Q: What does RPBE on r2SCAN+rVV10 geometries give for a shorted capacitor of polar (Pca21) Hf0.5Zr0.5O2 (001) between Ti-ended TiN(111) electrodes (8 cation planes thick, ordered alloy, rock-salt TiN strained to fit the film, abrupt single-domain model, polarization counted from cubic fluorite, with 1/6 O added for each outermost cation at its top interface, polarized away from the top interface) (remark: not checked against measurements; the film became distorted at an interface)?
A: The out-of-plane electric field in the film (negative if it opposes the polarization) is -2.5 MV/cm.

Q: What does r2SCAN+rVV10 give for a capacitor at V = 0 (film: wurtzite Al$_{0.67}$Sc$_{0.33}$N (0001), both electrodes: TiN (111) with Ti termination) (8 cation planes thick, ordered alloy with zigzag chains of the rarer cation, rock-salt TiN strained to fit the film, abrupt single-domain model, with Sc in place of all the outermost cations at its top interface, polarized toward the top interface) (remark: not checked against measurements; the electrode is strained by up to 5.6%)?
A: The out-of-plane electric field in the film (negative if it opposes the polarization) is 5.1 MV/cm.

Q: What does TASK on r2SCAN+rVV10 geometries give for the W/o-ZrO$_2$/W stack in short circuit ((001)-oriented Pca2_1 film, (110)-oriented metal) (10 cation layers thick, bcc W strained to match the film, single domain with abrupt interfaces, polarization relative to cubic fluorite) (remark: not checked against measurements)?
A: The out-of-plane electric field in the film (negative if it opposes the polarization) is 1.4 MV/cm.